First-principles data

compound  symmetry  functional  result
trigonal RbLiSiH6  #149  r2SCAN  quadrupole coupling size (Li) 0.042 MHz; highest NQR line (Li) 0.021 MHz; field gradient Vzz (Si) 0.086 ×10²¹ V/m²; field gradient's asymmetry (Si) 0.00; field gradient Vzz (H) 0.91 ×10²¹ V/m²; field gradient's asymmetry (H) 0.33
orthorhombic BaSrAg4  #71  r2SCAN  quadrupole coupling size (Sr) 2.99 MHz; highest NQR line (Sr) 0.476 MHz; field gradient Vzz (Ag) 8.79 ×10²¹ V/m²; field gradient's asymmetry (Ag) 0.05
hexagonal LaCuSb  #187  r2SCAN  quadrupole coupling size (Cu) 6.30 MHz; highest NQR line (Cu) 3.15 MHz; field gradient Vzz (Sb) -7.69 ×10²¹ V/m²; field gradient's asymmetry (Sb) 0.00; quadrupole coupling size (Sb) 101 MHz; highest NQR line (Sb) 30.3 MHz
BaGaSi  P-6m2  r2SCAN  quadrupole coupling size (Ga) 2.83 MHz; highest NQR line (Ga) 1.41 MHz; field gradient Vzz (Si) -1.66 ×10²¹ V/m²; field gradient's asymmetry (Si) 0.00
trigonal Sc3Zn2Ga  #164  r2SCAN  quadrupole coupling size (Ga) 0.245 MHz; highest NQR line (Ga) 0.122 MHz
tetragonal CoCuSb  #129  r2SCAN  quadrupole coupling size (Cu) 10.0 MHz; highest NQR line (Cu) 5.02 MHz; field gradient Vzz (Sb) -12.2 ×10²¹ V/m²; field gradient's asymmetry (Sb) 0.00; quadrupole coupling size (Sb) 160 MHz; highest NQR line (Sb) 48.0 MHz
La2Cr2Si2N  C2/m  r2SCAN  quadrupole coupling size (Cr) 10.5 MHz; highest NQR line (Cr) 5.74 MHz; field gradient Vzz (Si) 3.39 ×10²¹ V/m²; field gradient's asymmetry (Si) 0.27; field gradient Vzz (N) -0.55 ×10²¹ V/m²; field gradient's asymmetry (N) 0.58
monoclinic Na2Cu2B12O21  #15  r²SCAN+U  quadrupole coupling size (Cu) 87.7 MHz; highest NQR line (Cu) 43.9 MHz